First-principles data

H-transfer step from adsorbed CH3N to the Mo(321) surface, CH3N* → CH2N* + H* by RPBE//rev-vdW-DF2 → activation energy (Ea) relative to the adsorbed reactant state 0.62 eV
AlH(CH3)F* fragmentation step giving AlHF* + CH3* on a RhAl(110) slab with an Al/Rh mixed termination by rev-vdW-DF2 (remark: this method missed its lab check) → activation energy (Ea) relative to the adsorbed reactant state 0.77 eV, apparent activation barrier, referenced to the gas-phase reactant -1.95 eV
dissociation of adsorbed CH3CH2CH2 into adsorbed CH3CHCH2 and H on Ni/Si-terminated NiSi(010) (b < a < c setting) by r2SCAN+rVV10//rev-vdW-DF2 (remark: the same calculation in rev-vdW-DF2 missed its lab check) → activation energy (Ea) relative to the adsorbed reactant state 1.27 eV
H-transfer step from adsorbed CH3CH(CH2)OH to the Rh(111) surface, CH3CH(CH2)OH* → CH3CH(CH)OH* + H* by r2SCAN+rVV10//rev-vdW-DF2 (remark: the same calculation in rev-vdW-DF2 missed its lab check; the slab's lower magnetic state isn't used) → activation energy (Ea) relative to the adsorbed reactant state 0.30 eV
reaction HF* → F* + H* on Al-terminated θ-CuAl2(001) precovered with 10.9 F per nm², A = 1.46 nm² by optB88-vdW//rev-vdW-DF2 (remark: the same calculation in rev-vdW-DF2 missed its lab check on clean surfaces' barriers; the surface itself rearranges; the layer rearranges into a lower form than its reference; the layer has a lower arrangement that the search missed; the barrier may be too high, as the path starts above the reactants' lowest state; counts from the reactant's rearranged layer; the top may be too high, as its layer is in a higher form than the reactant's; the search may have missed a lower arrangement of the layer; may include a further rebuilding of the surface; the saddle is mainly another motion than the bond's breaking) → activation energy (Ea) relative to the adsorbed reactant state 0.93 eV
CH3OH(ads) → CH3O(ads) + H(ads) on Si-terminated Mo3Si(110) by RPBE//rev-vdW-DF2 → activation energy (Ea) relative to the adsorbed reactant state 0.83 eV, apparent activation barrier, referenced to the gas-phase reactant 0.68 eV
reaction cyclo[CCHCHCHCHCH]* → cyclo[CCCHCHCHCH]* + H* on Mo/Si-terminated tetragonal MoSi2(110) by RPBE//rev-vdW-DF2 → activation energy (Ea) relative to the adsorbed reactant state 0.26 eV
Al(CH3CH(CH2)CH3)Br* and Br* formation from Al(CH3CH(CH2)CH3)Br2* on the Al3Sc(111) surface terminated by aluminum and scandium by rev-vdW-DF2 (remark: this method missed its lab check) → activation energy (Ea) relative to the adsorbed reactant state 0.05 eV, apparent activation barrier, referenced to the gas-phase reactant -2.07 eV